Calculated properties

| compound | space group | functional | remark | excess enthalpy over a mechanical mixture of P4/mbm TaWB and P4/mbm MoWB [meV per atom] |
|---|---|---|---|---|
| TaMoW2B2 (tantalum molybdenum tungsten boride) | Cmmm | r2SCAN+SOC | doubtful: it includes the strain energy of another functional's geometry | -7.188 |